DFT results

SbBr3 adsorbed on α-cristobalite SiO2(101) with 4.9 single silanols per nm², coverage 0.61 per nm², intact; ωB97M-V//r2SCAN+rVV10 (remark: the same calculation in r2SCAN+rVV10 missed its lab check); adsorption energy (negative if bound): -0.73 eV
Mo(CO)6 on O/Mo(110) at an O precoverage of 4.6 atoms/nm², periodic surface cell of 1.75 square nanometres; r2SCAN+rVV10//rev-vdW-DF2 (remark: the same calculation in rev-vdW-DF2 missed its lab check on clean surfaces); adsorption energy (negative if bound): -4.76 eV; change in adsorption energy from the clean surface (positive if weaker): 0.50 eV
BCl3 on fluorinated monoclinic HfO2(-111) with 18.3 F/nm², undissociated, 0.76 molecules/nm²; RPBE-D3//r2SCAN+rVV10 (remark: not checked against measurements; the surface is metastable, as it has a lower form); adsorption energy (negative if bound): -0.29 eV
ZnMe2 adsorbed on Si(100)-(2×1), with one OH and one H on each dimer, and every OH on the same side of the row, undissociated, 0.85 molecules/nm²; RPBE-D3//r2SCAN+rVV10 (remark: not checked against measurements); adsorption energy (negative if bound): -0.44 eV
GeH4/Ge(100)-p(2×2), clean surface with buckled dimers, undissociated, 0.78 molecules/nm²; ωB97M-V//r2SCAN+rVV10 (remark: the same calculation in r2SCAN+rVV10 missed its lab check; at best metastable, as a reacted form is lower in r2SCAN+rVV10); adsorption energy (negative if bound): -0.46 eV
WCl5 on fluorinated α-Al2O3(0001) with 15.3 bridging F/nm², undissociated, 0.73 molecules/nm²; ωB97M-V//r2SCAN+rVV10 (remark: not checked against measurements); adsorption energy (negative if bound): -0.43 eV
AlH3(NMe3) adsorbed on Ru(0001), with a quarter layer of O in hcp hollows (2×2), undissociated, 0.99 molecules/nm²; r2SCAN+rVV10 (remark: not checked against measurements; at best metastable, as a reacted form is lower in r2SCAN+rVV10); adsorption energy (negative if bound): -2.25 eV
SiH3(NMe2) adsorbed on bare β-Si3N4(0001), undissociated, 0.67 molecules/nm²; rev-vdW-DF2//r2SCAN+rVV10 (remark: not checked against measurements; the surface is metastable, as it has a lower form; at best metastable, as a reacted form is lower in r2SCAN+rVV10); adsorption energy (negative if bound): -2.08 eV
Hf(MeCp)2Me(OMe) adsorbed on 4H-SiC(0001), with one OH on each top Si atom, undissociated, 0.56 molecules/nm²; r2SCAN+rVV10 (remark: not checked against measurements; an idealized termination); adsorption energy (negative if bound): -0.76 eV
(CH3)3CNH2 adsorbed on NH-precovered Rh(111) with 7.9 NH per nm², periodic surface cell of 1.01 square nanometres; r2SCAN+rVV10//rev-vdW-DF2 (remark: the same calculation in rev-vdW-DF2 missed its lab check on clean surfaces; the slab's lower magnetic state isn't used); adsorption energy (negative if bound): -0.65 eV